Computed values

| crystal | case | functional | remark | TS energy shift, covered minus clean surface, gas-referenced [eV] |
|---|---|---|---|---|
| the reaction H2O* → OH* + H* on Mo(321) precovered with 2.4 (Cp) per nm² | 1.67 nm² cell | rev-vdW-DF2 | this method missed its lab check on clean surfaces' barriers; the layer has a lower arrangement that the search missed; the clean surface's cell may differ in width | 0.26 |
| SiH3Cl(ads) → SiH2Cl(ads) + H(ads) on MoSi2(112) (tetragonal, Si termination, I precoverage 5.6 nm⁻²) | 1.24 nm² cell | rev-vdW-DF2 | this method missed its lab check on clean surfaces' barriers; the surface itself rearranges; the layer rearranges into a higher form than its reference, and a lower one may exist; the search may have missed a lower arrangement of the layer; it binds differently on the clean surface | 1.01 |
| elementary step H2O* + F* ⟶ HF* + OH* on F-precovered Ru(0001) at 11.8 F per nm² | 1.02 nm² cell | rev-vdW-DF2 | this method missed its lab check on clean surfaces' barriers; it binds differently on the clean surface | 0.78 |
| Si3H8(ads) → SiH3SiHSiH3(ads) + H(ads) on Mo3Si(110) (Si termination, I precoverage 5.9 nm⁻²) | 1.35 nm² cell | r2SCAN+rVV10//rev-vdW-DF2 | the same calculation in rev-vdW-DF2 missed its lab check on clean surfaces' barriers; the layer rearranges into a higher form than its reference, and a lower one may exist; it binds differently on the clean surface | 2.58 |
| reaction HI* → H* + I* on Ru/Si-terminated CsCl-type RuSi(110) precovered with 5.1 I per nm² | 0.97 nm² cell | RPBE//rev-vdW-DF2 | the clean surface's value is doubtful | 0.60 |
| surface reaction SiH3CH3* → SiH2CH3* + H* over IrSi(011), Si-terminated, axes b < a < c, with a preadsorbed Si density of 7.6 per nm² | 1.57 nm² cell | RPBE//rev-vdW-DF2 | the clean surface's value is doubtful | 0.31 |
| Ni(CO)4(ads) → Ni(CO)3(ads) + CO(ads) on NiSi2(111) (Si termination, I precoverage 5.2 nm⁻²) | 1.15 nm² cell | r2SCAN+rVV10//rev-vdW-DF2 | the same calculation in rev-vdW-DF2 missed its lab check on clean surfaces' barriers; only an estimate, as no saddle converged; it binds differently on the clean surface | 0.24 |
| the reaction AlH(CH3)2* → AlH(CH3)* + CH3* on Al/Rh-terminated RhAl(110) precovered with 11.9 F per nm² | 1.01 nm² cell | optB88-vdW//rev-vdW-DF2 | the same calculation in rev-vdW-DF2 missed its lab check on clean surfaces' barriers; the layer has a lower arrangement that the search missed; the surface itself rearranges; may include a further rebuilding of the surface; it binds differently on the clean surface; the clean surface's value is doubtful | -0.71 |
| the reaction Al(C2H5)3* → Al(C2H5)2* + C2H5* on Al/Sc-terminated Al3Sc(111) precovered with 2.5 acac per nm² | 2.03 nm² cell, acac: acetylacetonate | RPBE//rev-vdW-DF2 | the layer rearranges into a higher form than its reference, and a lower one may exist; the clean surface's cell may differ in width | 1.96 |
| reaction IrCp(CO)2* → IrCp(CO)* + CO* on Ir(111) precovered with 5.6 NH per nm² | 1.61 nm² cell | optB88-vdW//rev-vdW-DF2 | the same calculation in rev-vdW-DF2 missed its lab check on clean surfaces' barriers; the layer has a lower arrangement that the search missed; counts from the reactant's rearranged layer; the top may be too high, as its layer is in a higher form than the reactant's; the search may have missed a lower arrangement of the layer; it binds differently on the clean surface | 1.36 |
| Ni(CH2CHCH2)2* → Ni(CH2CHCH2)* + CH2CHCH2* on CH3-precovered (5.2 nm⁻²) Ni/Si-terminated NiSi(111) | 1.16 nm² cell | r2SCAN+rVV10//rev-vdW-DF2 | the same calculation in rev-vdW-DF2 missed its lab check on clean surfaces' barriers; the saddle has no imaginary mode on a rigid slab; the surface itself rearranges; the layer rearranges into a higher form than its reference, and a lower one may exist; getting through the layer probably has a higher barrier; the saddle is mainly another motion than the bond's breaking; it binds differently on the clean surface | 2.59 |
| reaction Co(acac)3* → Co(acac)2* + acac* on Si-terminated CoSi2(111) precovered with 6.1 H per nm² | 1.49 nm² cell, acac: acetylacetonate | r2SCAN+rVV10//rev-vdW-DF2 | the same calculation in rev-vdW-DF2 missed its lab check on clean surfaces' barriers; DFT didn't follow the whole path; the clean surface's value is doubtful | 0.45 |
| reaction Si3H8* → SiH3SiH2* + SiH3* on Si-terminated TaSi2(10-12) precovered with 7.9 CH3O per nm² | 1.53 nm² cell | optB88-vdW//rev-vdW-DF2 | the same calculation in rev-vdW-DF2 missed its lab check on clean surfaces' barriers; the layer has a lower arrangement that the search missed; the surface itself rearranges; counts from the reactant's rearranged layer; the top may be too high, as its layer is in a higher form than the reactant's; the search may have missed a lower arrangement of the layer; may include a further rebuilding of the surface; getting through the layer probably has a higher barrier; only an estimate, as no saddle converged; it binds differently on the clean surface; the clean surface's value is doubtful | 2.15 |
| the reaction H2* + Cl* → HCl* + H* on Co/Si-terminated CoSi(100) precovered with 8.5 Cl per nm² | 1.17 nm² cell | r2SCAN+rVV10//rev-vdW-DF2 | the same calculation in rev-vdW-DF2 missed its lab check on clean surfaces' barriers; the barrier may be too high, as the path starts above the reactants' lowest state; the surface itself rearranges; the slab's lower magnetic state isn't used; it binds differently on the clean surface; the clean surface's value is doubtful | 1.70 |
| conversion of adsorbed HCOOH to adsorbed COOH plus adsorbed hydrogen on Rh(211) covered beforehand by 1.7 hfac per nm² | 1.78 nm² cell, hfac: hexafluoroacetylacetonate | RPBE//rev-vdW-DF2 | the layer has a lower arrangement that the search missed; the search may have missed a lower arrangement of the layer; the saddle is mainly another motion than the bond's breaking; the clean surface's cell may differ in width | 0.45 |
| reaction SiHCl3* → SiHCl2* + Cl* on Si-terminated MnP-type RhSi(011) (axes b < a < c) precovered with 3.8 CH2CHCH2 per nm² | 1.58 nm² cell | optB88-vdW//rev-vdW-DF2 | the same calculation in rev-vdW-DF2 missed its lab check on clean surfaces' barriers; the layer has a lower arrangement that the search missed; the layer rearranges into a higher form than its reference, and a lower one may exist; the clean surface's value is doubtful; the saddle is mainly another motion than the bond's breaking; it binds differently on the clean surface; further bonds break past the saddle | 0.15 |
| reaction CH* → C* + H* on Al-terminated Al3Ti(110) precovered with 10.7 C per nm² | 1.4 nm² cell | r2SCAN+rVV10//rev-vdW-DF2 | the same calculation in rev-vdW-DF2 missed its lab check on clean surfaces' barriers; the layer has a lower arrangement that the search missed; the surface itself rearranges; counts from the reactant's rearranged layer; may include a further rebuilding of the surface | -0.29 |
| the reaction Si3H8* + F* → SiH3SiH2SiH2* + HF* on Si-terminated PtSi(011) (axes b < a < c) precovered with 5.1 F per nm² | 1.58 nm² cell | RPBE//rev-vdW-DF2 | the clean surface's value is doubtful | 1.52 |
| HCl* dissociation to Cl* + H* on Si-terminated NbSi2(10-12) at a preadsorbed SiCl density of 3.9 nm⁻² | 1.53 nm² cell | r2SCAN+rVV10//rev-vdW-DF2 | the same calculation in rev-vdW-DF2 missed its lab check on clean surfaces' barriers; the clean surface's value is doubtful | 0.17 |
| Cl loss from adsorbed AlCl3 to give AlCl2* and Cl* on the Al/Co termination of CoAl(110) after preadsorption of 3.3 CH2CHCH2/nm² | 0.91 nm² cell | r2SCAN+rVV10//rev-vdW-DF2 | the same calculation in rev-vdW-DF2 missed its lab check on clean surfaces' barriers; the barrier may be too high, as the path starts above the reactants' lowest state; the saddle has no imaginary mode on a rigid slab; the layer rearranges into a higher form than its reference, and a lower one may exist; the slab's lower magnetic state isn't used; the clean surface's value is doubtful | -0.16 |
| TaF(ad) → Ta(ad) + F(ad) on the Al-terminated Al3Ta(110) slab pre-dosed with 9.3 C per nm² | 1.4 nm² cell | rev-vdW-DF2 | this method missed its lab check on clean surfaces' barriers; the layer has a lower arrangement that the search missed; the barrier may be too high, as the path starts above the reactants' lowest state; the saddle has no imaginary mode on a rigid slab; the surface itself rearranges; counts from the reactant's rearranged layer; the top may be too high, as its layer is in a higher form than the reactant's; the search may have missed a lower arrangement of the layer; may include a further rebuilding of the surface; the barrier may be too low, as DFT didn't follow the whole path | -1.52 |
| the reaction Ru(acac)2(CO)2* → Ru(acac)(CO)2* + acac* on Al-terminated RuAl(100) precovered with 1.9 CH3CH(CH2)CH3 per nm² | 1.61 nm² cell, acac: acetylacetonate | rev-vdW-DF2 | this method missed its lab check on clean surfaces' barriers; the clean surface was searched harder than the layer | -0.64 |
| reaction Cu(P(CH3)3)(Cp)* → Cu(cyclo[CCHCHCHCH])(P(CH3)3)* + H* on Al-terminated θ-CuAl2(001) precovered with 3.3 (Cp) per nm² | 1.83 nm² cell | rev-vdW-DF2 | this method missed its lab check on clean surfaces' barriers; the surface itself rearranges; the layer rearranges into a higher form than its reference, and a lower one may exist; the search may have missed a lower arrangement of the layer; it binds differently on the clean surface | 1.00 |
| decomposition of adsorbed SiHCl3 to adsorbed SiCl3 and adsorbed H on silicon-terminated C54 TiSi2(111) with 8.8 preadsorbed bromine atoms per square nanometer | 1.36 nm² cell | RPBE//rev-vdW-DF2 | the layer has a lower arrangement that the search missed; the surface itself rearranges; the search may have missed a lower arrangement of the layer; may include a further rebuilding of the surface; the layer is metastable; the clean surface's value is doubtful | 1.96 |
| the reaction Ni(acac)2* → Ni(acac)* + acac* on Al/Ni-terminated NiAl(110) precovered with 4.9 C2H5 per nm² | 1.64 nm² cell, acac: acetylacetonate | rev-vdW-DF2 | this method missed its lab check on clean surfaces' barriers; the layer rearranges into a higher form than its reference, and a lower one may exist; getting through the layer probably has a higher barrier; DFT didn't follow the whole path; it binds differently on the clean surface; the clean surface's value is doubtful | 1.12 |